Calculated properties

FeCoNi [P3m1]; PET-OMat-S (machine-learned potential); E_form 0.02 eV atom⁻¹
ordered Cd0.25Zn0.75S0.75Se0.25 [Cm], P_S (site 2 of 6), 8.33% P doping; PBEsol (remark: doubtful); M_tot per cell 0.113 μ_B; largest local spin magnetic moment μ_spin 0.027 μ_B
Cr [Im-3m], (001) surface, 12.7 Å film; r2SCAN (remark: doubtful); WF 3.70 eV; vs lab value: Cr (A2 (bcc), Im-3m): work function = 4.37 eV (photoelectric)
GeAsSe, Vac_Ge^0 (site 2 of 2) in a sheet, supercell size: 24 atoms; PBE+D3(BJ); electron affinity χ 4.37 eV
Pt2NiPd2 [Cm]; LDA; cell volume per atom 13.7 Å³ per atom
ordered Hf0.125Zr0.875N [C2/m], Nb_Zr (site 2 of 4), substituted fraction x = 1/14; r2SCAN; average DOS within approximately ±0.4 eV of the Fermi level 0.326 states/eV per atom
ordered ZrNCl0.5Br0.5 [R3m], free-standing 2D crystal, number of layers: 3; PBE+D3(BJ); ⟨d_NN⟩ 2.363 Å; thickness d from the bottommost to the topmost atom 25.32 Å; average interlayer spacing 9.460 Å
C [R-3m], under +0.5% of biaxial strain in the (111) plane; PBEsol; length of lattice vector a 2.528 Å; c 6.157 Å
HfGeO4 [I41/a]; r2SCAN (remark: doubtful: it includes the strain energy of another functional's geometry); E_form -2.89 eV atom⁻¹
CuInPI(11-20) surface [R3m], film thickness 18.6 Å; MACE-MPA-0 (machine-learned potential); E_surf 0.29 J/m2
PtPd5Si3 [Amm2], neutral Pd vacancy (site 1 of 3), 36-atom cell; PBEsol; average DOS within approximately ±0.4 eV of the Fermi level 0.223 states/eV per atom
ordered Sn0.25Ge0.25Si0.5O2 [Cmm2], H_O (next to 1 Ge, 1 Si and 1 Sn), 6.25% H doping; PBEsol0; calculated max. energy gap near E_F 3.221 eV; calculated gap between the highest occupied and lowest unoccupied levels 0.000 eV
Pd, (10-10)-cut slab, ca. 9 Å thick, outermost palladium exchanged for platinum; PBEsol; WF 5.73 eV
CaC2-type LuC2(100) surface [I4/mmm], film thickness 7.0 Å; SevenNet-0 (machine-learned potential); E_surf 0.92 J/m2
PbCdTe2 [R-3m]; PBE; length of lattice vector a 4.480 Å; c 21.87 Å; density 7.532 g/cm3; ⟨d_NN⟩ 3.121 Å; shortest interatomic contact 3.075 Å
CsBiF6 [R-3]; PBE; E_form -2.23 eV atom⁻¹
LiRhO2 [I41/amd], Co substituting for Li, 1 in 8; PBE; substitutional energy 4.27 eV
MnFeNi2 [Pmmm]; WC (remark: doubtful: it includes the strain energy of another functional's geometry); E_form 0.20 eV atom⁻¹
RbGdSe2(11-20) surface [R-3m], film thickness 4.2 Å; PBEsol; E_surf 0.45 J/m2
HfMo2Si6 [C222]; r2SCAN; cell volume per atom 14.2 Å³ per atom
3C-SiC [F-43m], Ga substituting for Si, 1 in 27; PBEsol; substitutional energy 2.75 eV
YSc2N3 [P-3m1]; PBE; calculated E_gap 0.00 eV
In2Ga3As3N2 [C2]; PET-MAD-S 1.6 (machine-learned potential); VRH shear modulus G 47.37 GPa; polycrystalline Young's modulus (Hill) 120.3 GPa; highest Gamma-point phonon wavenumber of the calculated cell 550.6 cm⁻¹; mixing energy relative to In2Ga3As5 and In2Ga3N5 in the C2 structure 137.9 meV atom⁻¹; Poisson's ratio ν_H in the Hill approximation 0.270; empirically predicted hardness H_V 7.153 GPa
ordered Si0.5Ge0.375Sn0.125 [Pmm2]; LDA; length of lattice vector a 3.966 Å; b-axis lattice constant 3.968 Å; c 11.24 Å